| Formula | System | Theory | Remark | Mean Bader charge of the interlayer's N atoms [e] | Mean Bader charge of the interlayer's Ti atoms [e] |
|---|---|---|---|---|---|
| C11b MoSi2(110) / about 10 Å of melt-quenched TiN / C11b MoSi2(110) junction | lowest total energy among 3 small samples, stack order bottom → top, close-packed rows aligned parallel | r2SCAN meta-GGA | a learned potential made the glass | -1.69 | 1.73 |
| B20 CoSi(001) / about 10 Å of melt-quenched TiN / B20 CoSi(001) junction | lowest total energy among 3 small samples, stack order bottom → top, close-packed rows aligned parallel | r2SCAN meta-GGA | a learned potential made the glass; the film is partly ordered | -1.69 | 1.78 |